DFT results

amorphous MoO$_{3}$ with 4.1 OH/nm² (model of the native oxide on Mo), reaction O-H* + Mo(C6H6)2 → O-Mo(C6H6)(C6H6·H)*, surface cell area 1.46 nm², p = 10 Pa / transition-state theory on r2SCAN+rVV10 (remark: this method missed its lab check on sticking probabilities; a higher saddle may lie on the way; a lower path may exist; a structure isn't fully relaxed; an unconfirmed saddle; an upper limit; one patch of a glass that a learned potential made; the product can fall back, so it assumes a further step that takes 1 s; with estimated vibrations) / log₁₀ of the net reaction rate per surface site (s⁻¹) at 150 °C, side reactions ignored: -2.8 / log₁₀ of the net reaction rate per surface site (s⁻¹) at 250 °C, side reactions ignored: -2.0 / log₁₀ of the net reaction rate per surface site (s⁻¹) at 350 °C, side reactions ignored: -1.5 / log₁₀ of the net reaction rate per surface site (s⁻¹) at 450 °C, side reactions ignored: -1.1